formula & symmetry & functional & result \\
\hline
SiAsH6F & #160 & r2SCAN+D3(BJ) & mean atomic volume 15 Å^3/atom \\
Sn3Ga & Pm-3m & r2SCAN & mean atomic volume 25 Å^3/atom \\
Ba5Bi2OSe & P4/mmm & r2SCAN & electron effective mass 0.25 m₀ \\
ordered AlSb0.5As0.5 & #187 & BEEF-vdW & mean atomic volume 21 Å^3/atom \\